DFT results

According to DFT-LDA, a neutral Bi-on-S antisite defect (site 2 of 3) in Bi3AsS3 [P21/m] (28-atom cell, from the pure elements) has a formation energy of 1.55 eV.
At the r2SCAN meta-GGA level, a neutral Fe vacancy (site 1 of 2) in MnFe6Ga [P-6m2] (24-atom cell, from the pure elements) (remark: doubtful: it includes the strain energy of another functional's geometry) shows a formation energy of 0.58 eV.
At the optB88-vdW level, a neutral K vacancy (14-fold site) in K3Cu3P2 [R-3m] (32-atom cell, from the pure elements) (remark: doubtful: it includes the strain energy of another functional's geometry) shows a formation energy of 2.15 eV.
At the PET-MAD-S 1.6 (machine-learned potential) level, a neutral native Si interstitial in Ge2Si3 [I-4m2] (30-atom cell, Ge-rich) shows a formation energy of 4.28 eV.
According to r2SCAN meta-GGA, a neutral vacancy on the N sublattice (site 2 of 4) in Hf4NbCN4 [R3m] (30-atom cell, from the pure elements) (remark: doubtful) has a formation energy of 2.42 eV.
At the r2SCAN+SOC level, a neutral vacancy on the Ta sublattice in TaSi3C4 [Amm2] (32-atom cell, from the pure elements) (remark: doubtful: it includes the strain energy of another functional's geometry) shows a formation energy of 2.22 eV.
According to DFT (PBEsol), a neutral Se-on-S antisite defect in Zn4SSe2Te [I-4] (32-atom cell, from the pure elements) has a formation energy of 0.24 eV.
According to PET-OMat-S (machine-learned potential), a neutral Si vacancy (site 6 of 8) in Si2CGe [Cm] (48-atom cell, from the pure elements) has a formation energy of 2.83 eV.